Calculations on Fe on Si's site in GeSi3 [P-4m2] (an ordered alloy, on the 2g site with 2 Si + 2 Ge neighbours at a mean 2.38 Å) with DD-RSH-CAM (remark: this method missed its lab check on levels) yield a ZPL (e⁻ capture at q = 0) of 0.59 eV, a relaxation energy for electron capture in charge state 0 of 0.11 eV, a mean phonon energy ħω for electron capture at q = 0 of 38 meV, a lower limit of the Huang-Rhys parameter for electron capture at q = 0 of 2.8, a classical electron capture barrier for charge state 0 of 0.55 eV and an emission maximum assuming radiative electron capture by a center of charge 0 of 0.49 eV.
With r2SCAN with HSE06 band edges, we obtain for Ni_Ti in anatase TiO2 [No. 141] (remark: this method missed its lab check on levels) a 0–0 transition energy for hole capture starting from charge state -2 of 1.93 eV, a dFC (hole capture, initial charge state -2) of 0.86 eV, an average phonon energy for hole capture in charge state -2 of 69 meV, a Huang–Rhys factor S (lower bound, hole capture, q = -2) of 12.5, a classical barrier for nonradiative hole capture in charge state -2 of 0.33 eV and an emission FWHM at 300 K for hole capture in charge state -2 of 0.62 eV.
Calculations on Zn_i in 2H-WSe2 with DD-RSH-CAM (remark: a lower state may be missing; this method missed its lab check on levels) yield a 0–0 transition energy for hole capture starting from charge state 0 of 0.88 eV, a dFC (hole capture, initial charge state 0) of 0.02 eV, a luminescence band maximum for radiative capture of a hole by the defect with charge 0 of 0.85 eV and an emission FWHM at 300 K for hole capture in charge state 0 of 0.08 eV.
With DD-RSH-CAM, we obtain for Ge_Al in AlAs (remark: a lower state may be missing; this method missed its lab check on levels) a 0–0 transition energy for hole capture starting from charge state 0 of 1.96 eV, a dFC (hole capture, initial charge state 0) of 0.23 eV, an average phonon energy for hole capture in charge state 0 of 35 meV, a Huang–Rhys factor S (lower bound, hole capture, q = 0) of 6.6, a classical barrier for nonradiative hole capture in charge state 0 of 3.23 eV and a luminescence band maximum for radiative capture of a hole by the defect with charge 0 of 1.73 eV.
With DD-RSH-CAM, we obtain for Gd_Si in 3C-SiC [No. 216] (remark: this method missed its lab check on levels) a ZPL (e⁻ capture at q = 0) of 1.25 eV, a relaxation energy for electron capture in charge state 0 of 0.52 eV, a mean phonon energy ħω for electron capture at q = 0 of 69 meV, a lower limit of the Huang-Rhys parameter for electron capture at q = 0 of 7.5, a classical electron capture barrier for charge state 0 of 0.26 eV and an emission maximum assuming radiative electron capture by a center of charge 0 of 0.73 eV.
Calculations on Fe_Hf in ordered Hf0.5Zr0.5O2 [No. 65] with r2SCAN with HSE06 band edges (remark: this method missed its lab check on levels) yield a 0–0 transition energy for hole capture starting from charge state -2 of 3.37 eV, a dFC (hole capture, initial charge state -2) of 0.88 eV, an average phonon energy for hole capture in charge state -2 of 73 meV, a Huang–Rhys factor S (lower bound, hole capture, q = -2) of 12.2, a classical barrier for nonradiative hole capture in charge state -2 of 1.75 eV and an emission FWHM at 300 K for hole capture in charge state -2 of 0.63 eV.
Calculations on P_i in hexagonal BN with r2SCAN+rVV10 with HSE06 band edges (remark: a lower state may be missing) yield a 0–0 transition energy for hole capture starting from charge state -1 of 2.90 eV, a dFC (hole capture, initial charge state -1) of 0.69 eV, an average phonon energy for hole capture in charge state -1 of 96 meV, a Huang–Rhys factor S (lower bound, hole capture, q = -1) of 7.2, a classical barrier for nonradiative hole capture in charge state -1 of 1.77 eV and an emission FWHM at 300 K for hole capture in charge state -1 of 0.62 eV.
With DD-RSH-CAM, we obtain for Ta_Ga in GaN a 0–0 transition energy for hole capture starting from charge state +1 of 3.39 eV, a dFC (hole capture, initial charge state +1) of 0.66 eV, an average phonon energy for hole capture in charge state +1 of 85 meV, a Huang–Rhys factor S (lower bound, hole capture, q = +1) of 7.7, a classical barrier for nonradiative hole capture in charge state +1 of 2.83 eV and a luminescence band maximum for radiative capture of a hole by the defect with charge +1 of 2.73 eV.
With r2SCAN with HSE06 band edges, we obtain for W_In in ordered In0.125Al0.875N [No. 8] (chemically ordered alloy) a 0–0 transition energy for hole capture starting from charge state +1 of 2.36 eV, a dFC (hole capture, initial charge state +1) of 0.75 eV, an average phonon energy for hole capture in charge state +1 of 88 meV, a Huang–Rhys factor S (lower bound, hole capture, q = +1) of 8.5, a classical barrier for nonradiative hole capture in charge state +1 of 0.87 eV and an emission FWHM at 300 K for hole capture in charge state +1 of 0.62 eV.
With DD-RSH-CAM, we obtain for Ta on Al's site in GaAl7N8 [Cm] (an ordered alloy, on the 4b site with 4 N neighbours at a mean 1.89 Å) a 0–0 transition energy for hole capture starting from charge state +1 of 3.81 eV, a dFC (hole capture, initial charge state +1) of 0.84 eV, an average phonon energy for hole capture in charge state +1 of 87 meV, a Huang–Rhys factor S (lower bound, hole capture, q = +1) of 9.6, a classical barrier for nonradiative hole capture in charge state +1 of 2.65 eV and a luminescence band maximum for radiative capture of a hole by the defect with charge +1 of 2.98 eV.
With DD-RSH-CAM, we obtain for Hf_Pb in tetragonal PbTiO3 [No. 99] a 0–0 transition energy for hole capture starting from charge state +1 of 2.67 eV, a dFC (hole capture, initial charge state +1) of 1.06 eV, an average phonon energy for hole capture in charge state +1 of 80 meV, a Huang–Rhys factor S (lower bound, hole capture, q = +1) of 13.3, a classical barrier for nonradiative hole capture in charge state +1 of 0.61 eV and a luminescence band maximum for radiative capture of a hole by the defect with charge +1 of 1.61 eV.
With HSE, we obtain for Re_Al in AlN a 0–0 transition energy for hole capture starting from charge state 0 of 3.21 eV, a dFC (hole capture, initial charge state 0) of 0.69 eV, an average phonon energy for hole capture in charge state 0 of 81 meV, a Huang–Rhys factor S (lower bound, hole capture, q = 0) of 8.5, a classical barrier for nonradiative hole capture in charge state 0 of 2.29 eV and a luminescence band maximum for radiative capture of a hole by the defect with charge 0 of 2.52 eV.
With HSE, we obtain for Rh_Si in alpha-Si3N4 (6c Wyckoff site, 4 N neighbors, mean distance 1.74 Å) a ZPL (e⁻ capture at q = 0) of 3.51 eV, a relaxation energy for electron capture in charge state 0 of 0.79 eV, a mean phonon energy ħω for electron capture at q = 0 of 103 meV, a lower limit of the Huang-Rhys parameter for electron capture at q = 0 of 7.7, a classical electron capture barrier for charge state 0 of 2.34 eV and an emission maximum assuming radiative electron capture by a center of charge 0 of 2.72 eV.
Calculations on Ta_Y in YAl3N4 [No. 8] (chemically ordered alloy) with DD-RSH-CAM yield a 0–0 transition energy for hole capture starting from charge state +1 of 3.36 eV, a dFC (hole capture, initial charge state +1) of 0.93 eV, an average phonon energy for hole capture in charge state +1 of 70 meV, a Huang–Rhys factor S (lower bound, hole capture, q = +1) of 13.2, a classical barrier for nonradiative hole capture in charge state +1 of 1.58 eV and a luminescence band maximum for radiative capture of a hole by the defect with charge +1 of 2.43 eV.
Calculations on Pt_In in InP with r2SCAN+rVV10 with HSE06 band edges yield a 0–0 transition energy for hole capture starting from charge state -1 of 0.87 eV, a dFC (hole capture, initial charge state -1) of 0.16 eV, an average phonon energy for hole capture in charge state -1 of 21 meV, a Huang–Rhys factor S (lower bound, hole capture, q = -1) of 7.4, a classical barrier for nonradiative hole capture in charge state -1 of 0.82 eV and an emission FWHM at 300 K for hole capture in charge state -1 of 0.22 eV.
Calculations on Se_Si in C40 MoSi2 with DD-RSH-CAM (remark: an unsure finite-size correction; a charge may not be stable; this method missed its lab check on levels) yield a ZPL (e⁻ capture at q = +1) of 0.19 eV and a relaxation energy for electron capture in charge state +1 of 0.09 eV.
With HSE, we obtain for W_i in HfO2 [No. 29] (remark: a lower state may be missing; a charge may not be stable; this method missed its lab check on levels) a ZPL (e⁻ capture at q = +4) of 3.36 eV, a relaxation energy for electron capture in charge state +4 of 1.01 eV, a mean phonon energy ħω for electron capture at q = +4 of 78 meV, a lower limit of the Huang-Rhys parameter for electron capture at q = +4 of 13.0, a classical electron capture barrier for charge state +4 of 1.37 eV and an emission maximum assuming radiative electron capture by a center of charge +4 of 2.35 eV.
With r2SCAN with HSE06 band edges, we obtain for Mo_Y in trigonal YOF a ZPL (e⁻ capture at q = +2) of 3.96 eV, a relaxation energy for electron capture in charge state +2 of 1.33 eV, a mean phonon energy ħω for electron capture at q = +2 of 75 meV, a lower limit of the Huang-Rhys parameter for electron capture at q = +2 of 17.9, a classical electron capture barrier for charge state +2 of 1.29 eV and an emission linewidth at 300 K for electron capture by the +2 charge state of 0.79 eV.
With r2SCAN with HSE06 band edges, we obtain for Au_i in B-Ta2O5 (remark: a lower state may be missing) a ZPL (e⁻ capture at q = +3) of 2.74 eV, a relaxation energy for electron capture in charge state +3 of 1.27 eV, a mean phonon energy ħω for electron capture at q = +3 of 63 meV, a lower limit of the Huang-Rhys parameter for electron capture at q = +3 of 20.2, a classical electron capture barrier for charge state +3 of 0.43 eV and an emission linewidth at 300 K for electron capture by the +3 charge state of 0.73 eV.
Calculations on interstitial Cl in C [Fd-3m] with DD-RSH-CAM (remark: a lower state may be missing; this method missed its lab check on levels) yield a 0–0 transition energy for hole capture starting from charge state -1 of 3.22 eV, a dFC (hole capture, initial charge state -1) of 0.17 eV, an average phonon energy for hole capture in charge state -1 of 121 meV, a Huang–Rhys factor S (lower bound, hole capture, q = -1) of 1.4, a classical barrier for nonradiative hole capture in charge state -1 of 13.32 eV and a luminescence band maximum for radiative capture of a hole by the defect with charge -1 of 3.04 eV.
Calculations on As_O in cubic Sc2O3 [No. 206] with r2SCAN with HSE06 band edges (remark: this method missed its lab check on levels) yield a 0–0 transition energy for hole capture starting from charge state -1 of 3.48 eV, a dFC (hole capture, initial charge state -1) of 0.98 eV, an average phonon energy for hole capture in charge state -1 of 64 meV, a Huang–Rhys factor S (lower bound, hole capture, q = -1) of 15.3, a classical barrier for nonradiative hole capture in charge state -1 of 1.60 eV and an emission FWHM at 300 K for hole capture in charge state -1 of 0.64 eV.
Calculations on B_Te in ZnTe with DD-RSH-CAM yield a ZPL (e⁻ capture at q = -1) of 1.52 eV, a relaxation energy for electron capture in charge state -1 of 0.37 eV, a mean phonon energy ħω for electron capture at q = -1 of 30 meV, a lower limit of the Huang-Rhys parameter for electron capture at q = -1 of 12.1, a classical electron capture barrier for charge state -1 of 0.90 eV and an emission maximum assuming radiative electron capture by a center of charge -1 of 1.15 eV.
Calculations on Ru_Ba in tetragonal BaTiO3 [No. 99] with r2SCAN with HSE06 band edges (remark: the perfect host is probably unstable at 0 K) yield a ZPL (e⁻ capture at q = +4) of 1.73 eV and a relaxation energy for electron capture in charge state +4 of 1.21 eV.
Calculations on interstitial Fe in ScAl7N8 [Cm] (an ordered alloy) with r2SCAN with HSE06 band edges (remark: a lower state may be missing) yield a 0–0 transition energy for hole capture starting from charge state 0 of 3.94 eV, a dFC (hole capture, initial charge state 0) of 0.96 eV and an emission FWHM at 300 K for hole capture in charge state 0 of 0.62 eV.